Simulation summary

formula & functional & internuclear separation of the reacting Ta–C bond in the first reactant [angstrom] & Mayer bond order of the reacting Ta-C bond in the first reactant & atomic charge of Ta in the first reactant from Hirshfeld population analysis [e] & reacting H-O bond distance in reactant 2 [angstrom] & H-O Mayer BO (reacting bond, reactant 2) \\
\hline
the gas-phase protolysis TaH3Cp2 + CH3CH2OH → TaH3(CH3CH2O)Cp + CpH & ωB97X-D3(BJ) & 2.38 & 2.00 & 0.25 & 0.96 & 0.98 \\